First-principles data

crystal  space group  system  theory  remark  result
interstitial O in amorphous InGaZnO4  -  at a site where it rests at charge 0 as a peroxide ion, with O bonded to Ga at 1.95 Å, Ga at 2.16 Å, and O bonded to Zn at 1.99 Å, Ga at 2.03 Å, Fermi level at the conduction band minimum, against ½O2  HSE06 (relaxed in HSE06)  a learned potential made the glass; not checked against measurements, and a related check on crystals missed; one site in one model; includes a lasting rearrangement of the glass  formation energy at charge -2 -0.83 eV
4H-SiC/SiO2 heterostructure formed on the polar faces  -  Si atom (bonded to 3 C at 1.77 to 1.80 Å; 2.9 Å from the defect's centre; 1.3 Å into the 4H-SiC from the interface at the Si face (0001) of 4H-SiC) at interstitial H (charge +1; 1.1 Å into the amorphous SiO2 from the interface at the Si face (0001) of 4H-SiC) in a stack  HSE06 ΔSCF  atoms' shifts narrowly missed their lab check; one small model of the interface; the frozen core made Si's shifts 12% too large in test molecules  Si 2p binding energy shift with respect to the average in the interior of defect-free 4H-SiC 1.13 eV
diamond (C)  -  substitutional Ag (Ag_C), charge -1, spin 1, about C3v symmetry, nucleus: C with 4 C at 1.52 to 1.55 Å, 3.93 Å from the atom with the most spin, mean of 6 alike  HSE06 hybrid DFT  -  isotropic HFCC for ¹³C 17.5 MHz; dipolar ¹³C hyperfine coupling constant T (A∥ = a_iso + 2T) 1.89 MHz; atomic spin population (Voronoi partitioning) 0.030 electrons; integrated s spin density inside the atomic PAW sphere 0.005 electrons; p-orbital spin population in the atom's PAW sphere 0.018 electrons
Si  -  Ga-Co pair (Ga_Si–Co_i), charge 0, spin 1, about C3v symmetry, nucleus: Si with 3 Si at 2.35 to 2.36 Å, 1 Ga at 2.45 Å and 1 Co at 2.72 Å, 2.72 Å from the atom with the most spin, mean of 3 alike  HSE06 hybrid DFT  the isotropic part lacks core polarization  weakest principal silicon-29 hyperfine coupling -13.2 MHz; median-magnitude eigenvalue of A(²⁹Si) -13.6 MHz; silicon-29 hyperfine interaction along the principal axis of strongest coupling -15.2 MHz
bare β-Ga2O3(010)  -  ordered monolayer of the phosphonic acid C8H19O3P (R-PO(OH)2 → RPO3H* + H*, R = octyl, H* on a surface anion), grafting density 1.46 molecules/nm², 1 per simulation cell  optB88-vdW on rev-vdW-DF2 geometries  this kind of calculation missed its lab check; such changes were mostly too negative; protons moved, so the layer isn't quite the equation's product  surface-dipole contribution to the work function change on coating (vacuum-level step, no band bending) -0.68 eV
polar orthorhombic (Pca21) ZrO2 with V on 3.12% of the cation sites and N on 1.56% of the anion sites  -  stress-free, one quasi-random Zr31VO63N cell, single domain, axis 1 the long one and 3 along the polarization as counted from fluorite  HSE06 hybrid DFT  not checked against measurements; functionals disagree widely  piezoelectric tensor component d33 -1.4 pm/V; effective thin-film piezoelectric constant d33,f, clamped in plane, along c -3.68 pm/V
monoclinic ZrO2  P2_1/c  substitutional N on the O site (N_O), oxygen site having 3 zirconium neighbours, mean distance 2.09 Å, excess of spin-up over spin-down worth 1 μB at charge +2 and 0 μB at charge +1, charge +2 relaxed to a metastable form  r2SCAN + one-dimensional multiphonon theory with HSE06 coupling  one charge is never the lowest (negative U); other routes probably dominate; such values missed their lab check badly, and real capture can be far faster  direct NMP electron capture cross section, 300 K, charge state +2 6e-22 cm²
α-Al2O3  R-3c  Ga on Al's site next to interstitial Cu, charge 0, spin 1/2, about C3 symmetry, nucleus: Al with 6 O at 1.87 to 1.95 Å and 1 Cu at 2.28 Å, 4.37 Å from the atom with the most spin  PBEsol on HSE06 geometries  this charge is never the stable one  ²⁷Al quadrupolar coupling constant -3.29 MHz; atomic spin population (Voronoi partitioning) 0.002 electrons
amorphous indium zinc oxide with an atomic In:Zn ratio of 5:1  -  O atom (bonded to 4 In; 3.66 Å from the defect) at interstitial H (charge -1; as H on metal; nearest metals Zn at 1.8 Å, In at 2.0 Å, In at 3.3 Å, In at 3.3 Å and In at 3.4 Å)  r2SCAN meta-GGA  such values missed their lab check; a learned potential made the glass; usually not the lowest form at this charge  NQCC C_Q for ¹⁷O 2.34 MHz; EFG tensor asymmetry 0.73
amorphous In-Ga-Zn oxide (In:Ga:Zn = 1:4:1)  -  Ga atom (neighbours O at 1.87, 1.88, 1.94 and 2.22 Å; H at 1.73 Å; nearest metal Zn at 2.99 Å; 1.73 Å from the defect) at an O vacancy holding two H (charge +2; as one H on metal and a hydroxyl; the missing O was bonded to 1 In, 1 Ga and 1 Zn; nearest metals Ga at 2.0 Å, In at 2.2 Å, Zn at 2.2 Å, Ga at 3.2 Å and Ga at 3.8 Å)  r2SCAN ΔSCF  not checked against measurements; a learned potential made the glass; without the cell's charged background, about 0.2 eV higher per unit of positive charge  Ga 2p core-level binding energy shift relative to the Ga average in the defect-free film 0.46 eV
gaseous SbCl2(NHMe)  -  name: dichloro(methylamido)antimony  binary-encounter-Bethe (BEB) theory on Hartree-Fock orbitals with an ωB97M-V threshold  not checked against measurements  total cross section for ionization by electron impact at 10 eV 0.0763 Å²
amorphous Ga-Zn oxide (Ga:Zn = 5:1)  -  Ga atom (bonded to 5 O at 1.91 to 1.98 Å), defect-free, quenched sample 7  HSE06 on r2SCAN geometries  such values missed their lab check; a learned potential made the glass  NQCC C_Q for Ga-71 21.4 MHz